Calculated properties

Formula; Space group; System; Functional; Result
NbV2Au2; I4/mmm; 197Au Mössbauer spectrum; r2SCAN; "quadrupole splitting (Au) -1.12 mm/s; field gradient Vzz (Au) -10.6 ×10²¹ V/m²; field gradient's asymmetry (Au) 0.07"
IrTa4; I4/m; Ir-193 Moessbauer spectrometry; r2SCAN; "quadrupole splitting (Ir) 3.40 mm/s; field gradient Vzz (Ir) 22.1 ×10²¹ V/m²; field gradient's asymmetry (Ir) 0.00"
GaAuMg; Pnma; Au-197 Moessbauer spectrometry; r2SCAN; "quadrupole splitting (Au) 2.28 mm/s; field gradient Vzz (Au) 20.3 ×10²¹ V/m²; field gradient's asymmetry (Au) 0.59"
Au2B2SeS3; C2; Au-197 Moessbauer spectrometry; r2SCAN; "quadrupole splitting (Au) 3.21 mm/s; field gradient Vzz (Au) 30.2 ×10²¹ V/m²; field gradient's asymmetry (Au) 0.11"
PdIrBa2N; P4/mmm; Ir-193 Moessbauer spectrometry; r²SCAN+rVV10; "quadrupole splitting (Ir) -10.31 mm/s; field gradient Vzz (Ir) -66.9 ×10²¹ V/m²; field gradient's asymmetry (Ir) 0.00"
Al4IrY2Ge2; I4/mmm; Ir-193 Moessbauer spectrometry; r2SCAN; "quadrupole splitting (Ir) 2.10 mm/s; field gradient Vzz (Ir) 13.6 ×10²¹ V/m²; field gradient's asymmetry (Ir) 0.00"
Au3Pd3Ti2; R32; Au-197 Moessbauer spectrometry; r2SCAN; "quadrupole splitting (Au) -2.15 mm/s; field gradient Vzz (Au) -20.3 ×10²¹ V/m²; field gradient's asymmetry (Au) 0.00"
Ni8RhIr2; C2/m; 193Ir Mössbauer spectrum; r2SCAN; "quadrupole splitting (Ir) -0.15 mm/s; field gradient Vzz (Ir) -0.92 ×10²¹ V/m²; field gradient's asymmetry (Ir) 0.72"